Computed values

SiCl2/α-cristobalite SiO2(101), single-silanol density 4.9 nm⁻², molecular adsorption, coverage 0.61 nm⁻²; rev-vdW-DF2//r2SCAN+rVV10 (remark: the same calculation in r2SCAN+rVV10 missed its lab check; at best metastable, as a reacted form is lower in r2SCAN+rVV10); ΔE_ads (negative means binding) -0.75 eV